Calculated properties

RS-DDH predicts that ordered In0.75Al0.25Sb [Pm, #6] has a calculated Eg of 0.45 eV.
DFT (r2SCAN) gives Mo2SbSn3 [Fmm2, #42] (remark: without LO-TO splitting) a highest-frequency Γ mode without LO–TO splitting of 223 1/cm.